Task: estimate the GLLB-SC result for Cd2HgZnS4 in P-4m2.
Answer: computed VBM–CBM gap 1.78 eV